## RuSnSb6 (C2/m)
r2SCAN+rVV10 results
minimum Ru–Sb interatomic distance: 2.61 Å
dNN(Sb–Sb): 2.85 Å
minimum Sn–Sb interatomic distance: 2.91 Å

## NiCa2AsN (P4/mmm)
r2SCAN results
PDOS(EF) of calcium 3d orbitals per eV per atom of Ca: 0.11
PDOS(EF) of nickel 3d orbitals per eV per atom of Ni: 0.78
PDOS(EF) of arsenic 4s orbitals per eV per atom of As: 0.011
PDOS(EF) of arsenic 4p orbitals per eV per atom of As: 0.50
PDOS(EF) of nitrogen 2p orbitals per eV per atom of N: 0.42

## Ca3Ti5O12 (C2/c)
HSE06 results
magnitude of the largest Ti magnetic moment within atomic spheres: 0.69 μB

## Ca2FeB2O6 (P-1)
r2SCAN+U results
magnetic moment per atom: 0.00 Bohr magnetons per atom

## C16H28N2O5 (P1)
r2SCAN+rVV10 results
number of 2p electrons per carbon atom in filled states: 2.8
barycentre of the filled part of the C 2p band referenced to the valence band edge Ev: -5.21 eV
number of 1s electrons per hydrogen atom in filled states: 0.7
barycentre of the filled part of the H 1s band referenced to the valence band edge Ev: -5.39 eV
number of 2p electrons per oxygen atom in filled states: 4.6
barycentre of the filled part of the O 2p band referenced to the valence band edge Ev: -3.86 eV

## Pd2HfY (R-3m)
r2SCAN results
electric field gradient Vzz at Y: -7.77 ×10²¹ V/m²
EFG asymmetry (Y): 0.00
electric field gradient Vzz at Hf: 36.0 ×10²¹ V/m²
EFG asymmetry (Hf): 0.00
magnitude of CQ(Hf): 2936 MHz
highest nuclear quadrupole resonance frequency of hafnium: 629 MHz

## La3TiBi5 (P63/mcm)
r2SCAN+rVV10 results
bare Drude plasma energy: 3.08 eV
minimum unscreened plasma energy over polarizations: 1.95 eV
solar-weighted absorptance of an optically thick sample: 48 %
visible light transmittance of a 10 nm film: 24 %
avg. Im ε_inter for λ from 800 to 2500 nm: 25

## Lu2O3 (Ia-3)
r2SCAN results
average electron effective mass: 0.45 m_e

## Cd4BeS5 (I-4)
r2SCAN results
Bader volume averaged over Cd sites: 20.2 Å3
Bader volume averaged over Be sites: 2.1 Å3
Bader volume averaged over S sites: 28.7 Å3

## AuNa2P (Cmcm)
r2SCAN results
minimum Au–P interatomic distance: 2.40 Å
minimum Na–P interatomic distance: 2.93 Å

## VPS4 (P-1)
HSE06 results
computed Eg (direct): 2.43 eV

## NaBaUN3 (C2/c)
r2SCAN results
energy above hull (E_hull): 32 meV per atom
cohesive energy per atom: 4.88 eV per atom
D_calc: 6.81 g/cc
DFT+SOC formation energy: -1.090 eV per atom

## CrFe3Li3O8 (C2/m)
r2SCAN+U results
minimum Cr–O interatomic distance: 1.90 Å
minimum Fe–O interatomic distance: 2.00 Å
minimum Li–O interatomic distance: 2.13 Å

## Hf3C2 (Fddd)
r2SCAN results
absorptive part of the interband relative permittivity at 0.5 eV: 51
absorptive part of the interband relative permittivity at 0.75 eV: 29
absorptive part of the interband relative permittivity at 1 eV: 19
absorptive part of the interband relative permittivity at 1.25 eV: 19
absorptive part of the interband relative permittivity at 1.5 eV: 18
absorptive part of the interband relative permittivity at 2 eV: 15

## ScCuTe2 (R3m)
r2SCAN+rVV10 shifted to the HSE06 gap results
refractive index perpendicular to the c axis at 589 nm: 4.37
c-axis refractive index at 589 nm: 3.76

## In3Rh2Y2 (C2/m)
r2SCAN results
bulk modulus K: 98 GPa

## Pr2H2Br3Cl (P3m1)
r2SCAN+rVV10 results
mean atomic volume: 23.9 Å3/atom

## C10H14N2O6S2 (P2_1/c)
r2SCAN+rVV10 results
number of 2p electrons per carbon atom in filled states: 2.9
barycentre of the filled part of the C 2p band referenced to the valence band edge Ev: -4.72 eV
number of 1s electrons per hydrogen atom in filled states: 0.6
barycentre of the filled part of the H 1s band referenced to the valence band edge Ev: -6.86 eV
number of 2p electrons per oxygen atom in filled states: 4.9
barycentre of the filled part of the O 2p band referenced to the valence band edge Ev: -3.35 eV

## LaMgSn2 (P4/mmm)
r2SCAN results
real part of the relative permittivity at 633 nm: -8.6
imaginary permittivity ε″ at 633 nm: 14

## AuAgBaGeSe4 (C2)
r2SCAN+rVV10 results
electric field gradient Vzz at Ge: -2.00 ×10²¹ V/m²
EFG asymmetry (Ge): 0.13
magnitude of CQ(Ge): 9.46 MHz
highest nuclear quadrupole resonance frequency of germanium: 1.57 MHz

## Ag13In2 (P-1)
r2SCAN results
dNN(Ag–Ag): 2.87 Å
minimum Ag–In interatomic distance: 2.90 Å

## Ir4Ni (R-3m)
r2SCAN results
shear modulus G: 201 GPa
Young modulus: 502 GPa
lateral contraction ratio ν: 0.25
D_calc: 20.2 g/cc
B: 335 GPa
universal anisotropy factor AU: 0.26

## KY(SO4)2 (R-3)
r2SCAN results
minimum S–O interatomic distance: 1.44 Å
minimum Y–O interatomic distance: 2.26 Å
minimum K–O interatomic distance: 2.99 Å

## MgIn2VF6 (Fm-3m)
r2SCAN+U results
ΔHf: -2.73 eV per atom